Simulation summary

bare Au(111) surface, ordered monolayer of the amine C18H39N (R-NH2 → RNH2*, R = octadecyl), molecules packed at 4.58 per nm², 1 to a cell / r2SCAN+rVV10 on rev-vdW-DF2 geometries (remark: not checked against measurements; without the herringbone reconstruction) / reaction energy per molecule (from the uncoated surface and the gas, negative if favourable) -2.01 eV / work function of the uncoated surface 5.25 eV
amorphous InGaZnO_x (In/Ga/Zn molar ratio 1/4/1), O atom (bonded to 2 Ga and 1 Zn at 1.84 to 1.96 Å), undefected host, quenched structure no. 7 / HSE06 on r2SCAN geometries (remark: such values missed their lab check; a learned potential made the glass; the sign means little, as η is near 1) / quadrupole coupling C_Q of ¹⁷O 3.62 MHz
TiO2(101) (anatase, clean surface), surface O atom (bonded to 2 Ti, and to Ga of the adsorbate; level with the adsorbate-free surface's top heavy atom) beside intact adsorbed GaEt3, surface coverage 0.86 nm⁻² / HSE06 ΔSCF on r2SCAN+rVV10 geometries (remark: its lab check passed, but had no case like this) / core-level O 1s binding energy (from the vacuum level of the adsorbate-free surface, calibrated to one measured line) 535.75 eV / core-level O 1s binding-energy shift (relative to the substrate's own line) 0.11 eV
4H-SiC [P63mc], Al on Si's site next to interstitial H, 4H polytype, charge 0, on the Si site with 4 C at 1.88 to 1.89 Å, atom: C with 1 H at 1.10 Å and 3 Si at 1.88 to 1.89 Å, 1.1 Å from the defect / PBEsol ΔSCF on r2SCAN geometries (remark: such values missed their lab check; it made C-H's shift too negative) / core-level C 1s binding-energy shift (relative to the same site in the perfect crystal) 0.56 eV / core-level C 1s binding-energy shift (relative to the mean over C's sites in the perfect crystal) 0.59 eV
gaseous LaCl2(OtBu), name: (tert-butoxo)dichlorolanthanum / G0W0@ωB97X-D3(BJ)//ωB97X-D3(BJ) (remark: not checked against measurements) / binding energy of occupied level 13 (counted from the highest, with levels of like energy grouped) 22.6 eV / binding energy of occupied level 14 (counted from the highest, with levels of like energy grouped) 22.7 eV / binding energy of occupied level 15 (counted from the highest, with levels of like energy grouped) 23.2 eV / binding energy of occupied level 16 (counted from the highest, with levels of like energy grouped) 24.3 eV / binding energy of occupied level 17 (counted from the highest, with levels of like energy grouped) 26.6 eV / binding energy of occupied level 18 (counted from the highest, with levels of like energy grouped) 26.8 eV
oxidation of the Si–Ge linkage in the SiGe model compound SiF3–Ge(SiH3)3 with AcOOH in H2O, extra explicit H2O: 3, etchant: 1 mol/L, reaction type: multistep oxidation / PBE0-D3(BJ)/SMD//B3LYP-D4 (remark: this method missed its lab check) / Gibbs energy of the product complex relative to the separated reactants (25 °C) -410.9 kJ/mol
O vacancy near the interface of SiO2 on strain-relaxed Si0.25Ge0.75(001), at a depth of 0.0 Å in amorphous SiO2 from interface 1, 2-fold coordinated by Si / TASK (remark: one site in one model; one charge is only metastable; the same calculation in HSE06 missed its lab check) / transition level above valence band of Si0.25Ge0.75 (0/-1) 3.52 eV / transition level above valence band of Si0.25Ge0.75 (0/-2) 2.35 eV / transition level above valence band of Si0.25Ge0.75 (-1/-2) 1.18 eV
reaction in which OH⁻, accompanied by N(CH3)4⁺, splits the Si–N bond of the silicon nitride model fragment Si(NH2)2F-N(SiH3)2 in an aqueous medium, 3 extra explicit H2O, [preassociated etchant] = 1 M, associative mechanism / PBE0-D3(BJ)/SMD//B3LYP-D4 (remark: this method missed its lab check; ωB97M-V's Si-N barriers are far below those from measured etch rates) / Gibbs energy barrier at 25 °C (largest rise from the reactants or any minimum reached first) 49.3 kJ/mol / log10 of the Eyring rate per bond in s⁻¹ (25 °C, 1 mol/L of preassociated etchant) 4.2
tetragonal TiSrO3 [I4/mcm], molybdenum incorporated on the titanium sublattice, μ_tot(q = +2) = 0 μB, μ_tot(q = +1) = 1 μB / HISS (remark: the carrier changes its orbital on the way; depends on the cell's size; may include a distortion of the host itself; such barriers missed their lab check, and real ones can be far lower) / Marcus capture barrier (electron capture at charge +2) 0.01 eV / classical capture barrier from the configuration-coordinate curves (hole capture at charge +1) 0.66 eV / Marcus capture barrier (hole capture at charge +1) 0.59 eV
pristine (-111) facet of m-HfO2, surface Hf atom (bonded to 6 O, and to Br of the adsorbate; 1.3 Å below the adsorbate-free surface's top heavy atom; one of 4 alike) beside reacted SiBr4 (split into Br3Si (on Hf and O) and Br (on Hf)), surface coverage 0.76 nm⁻² / r2SCAN ΔSCF on r2SCAN+rVV10 geometries (remark: its lab check passed, but had no case like this; its calibration, in a metal, may not carry over; other products may be lower; less sure for a transition metal in a compound) / core-level Hf 4f7/2 binding energy (from the vacuum level of the adsorbate-free surface, calibrated to one measured line) 21.58 eV
GeO2 in the amorphous state, one triplet O2 molecule, most stable site in a single supercell, center 3.22 Å from the nearest unperturbed host atom, shortest guest–host distance d(O–O) = 3.14 Å / PBE0-D3(BJ) on r2SCAN+rVV10 geometries (remark: not checked against measurements; a learned potential made the glass; the search can miss sites where the gas takes an electron or reacts) / solution energy (from the free gas, negative if bound) -0.20 eV
AlN, yttrium–scandium complex (Y_Al–Sc_Al), charge -1, spin 1/2, about C1 symmetry, nucleus: N with 4 Al at 1.87 to 1.93 Å, 3.62 Å from the atom with the most spin / DD-PBE0 on HSE06 geometries / isotropic ¹⁴N hyperfine coupling a 15.0 MHz / axial ¹⁴N hyperfine coupling b (A∥ = a + 2b) 0.87 MHz / net spin on the atom (in its Voronoi cell) 0.036 electrons